ZrTl<sub>2</sub>Ga intermetallic [No. 139] | SCAN (remark: doubtful: it includes the strain energy of another functional's geometry) | formation energy: -0.11 eV/atom
C<sub>18</sub>H<sub>14</sub>O<sub>2</sub>Se<sub>2</sub> [No. 2], (001) biaxial strain, ε = +1.5% | AK13 | hole mass (harmonic mean over directions): 2.280 m_e